Calculated properties

GGA-PBEsol gives an isolated sheet of ordered In$_{0.75}$Ga$_{0.25}$Se$_{0.75}$S$_{0.25}$ (isotropic in-plane strain of -1.2%) a computed lowest direct band-gap energy E$_{dir}$ of 1.764 eV.